First-principles data

Calculations on As$_{i}$ in Ag$_2$VO$_6$As [P-1] (at the chemical potential limit most favorable to the defect) with r²SCAN with HSE06 band edges (remark: further charges may be stable) yield a formation energy with Fermi level in mid gap of 1.77 eV.
With r²SCAN with HSE06 band edges, we obtain for Zn$_{i}$ in ilmenite-type zinc metastannate (at the chemical potential limit most favorable to the defect) (remark: further charges may be stable) a formation energy with Fermi level in mid gap of -0.96 eV.
Calculations on F$_{O}$ in Zr$_3$O$_3$N$_2$ [Cm] (2a site at x = 0.9, y = 0, z = 0.55, growth conditions giving the lowest defect formation energy) with r²SCAN with HSE06 band edges (remark: further charges may be stable) yield a formation energy with Fermi level in mid gap of -0.29 eV.
Calculations on Al$_{Sc}$ in B-type scandium oxide (4i site at (0.47, 0, 0.18), under the growth conditions most favorable for the defect) with r²SCAN with HSE06 band edges yield a formation energy with Fermi level in mid gap of 0.88 eV.
Calculations on K$_{i}$ in anatase (titanium dioxide) (at the chemical potential limit most favorable to the defect) with r²SCAN with HSE06 band edges yield a formation energy with Fermi level in mid gap of 2.94 eV.
Calculations on Tb$_{Mg}$ in magnesium chromate (MgCrO$_4$) [Cmcm] (in equilibrium with the competing phases the host would decompose into) with r²SCAN with HSE06 band edges (remark: further charges may be stable) yield a formation energy with Fermi level in mid gap of 0.17 eV.
Calculations on Nb$_{Mo}$ in Mo$_{10}$Ag$_6$O$_{33}$ [P-1] (Wyckoff position 2i (0.18, -0.0, 0.68), chemical potentials set by the decomposition products) with r²SCAN with HSE06 band edges (remark: further charges may be stable) yield a formation energy with Fermi level in mid gap of 0.93 eV.
Calculations on Nd$_{Ba}$ in Sn$_3$Ba$_2$O$_8$ [C2/m] (at the chemical potential limit most favorable to the defect) with r²SCAN with HSE06 band edges (remark: further charges may be stable) yield a formation energy with Fermi level in mid gap of -0.42 eV.
With r²SCAN with HSE06 band edges, we obtain for Al$_{i}$ in zinc aluminum selenide (ZnAl$_2$Se$_4$) [I-4] (at the chemical potential limit most favorable to the defect) a formation energy with Fermi level in mid gap of 0.88 eV.
Calculations on Al$_{i}$ in hexagonal barium aluminate [P6$_3$] (at the chemical potential limit most favorable to the defect) with r²SCAN with HSE06 band edges (remark: further charges may be stable) yield a formation energy with Fermi level in mid gap of -1.05 eV.
Calculations on Sb$_{W}$ in 2H-tungsten disulfide (at the chemical potential limit most favorable to the defect) with r²SCAN+rVV10 with HSE06 band edges (remark: further charges may be stable) yield a formation energy with Fermi level in mid gap of 3.45 eV.
Calculations on N$_{O}$ in ferroelectric orthorhombic hafnium oxide (4a site at x = 0.13, y = 0.43, z = 0.36, growth conditions giving the lowest defect formation energy) with r²SCAN with HSE06 band edges (remark: further charges may be stable) yield a formation energy with Fermi level in mid gap of 1.50 eV.
Calculations on Pb$_{Bi}$ in sillenite-type bismuth silicon oxide (at the chemical potential limit most favorable to the defect) with r²SCAN with HSE06 band edges (remark: further charges may be stable) yield a formation energy with Fermi level in mid gap of 0.19 eV.
With r²SCAN with HSE06 band edges, we obtain for Al$_{Sn}$ in SnTe$_3$O$_8$ [Ia-3] (at the chemical potential limit most favorable to the defect) (remark: further charges may be stable) a formation energy with Fermi level in mid gap of 0.57 eV.
Calculations on Nb on Ti's site in Mg6TiO8 [Fm-3m] (in the growth that favours it most) with r²SCAN with HSE06 band edges (remark: further charges may be stable) yield a formation energy with Fermi level in mid gap of -0.21 eV.
With r²SCAN with HSE06 band edges, we obtain for a vanadium-on-Zr antisite defect in V$_2$ZrCaO$_8$ [I-4m2] (at the chemical potential limit most favorable to the defect) a formation energy with Fermi level in mid gap of 2.10 eV.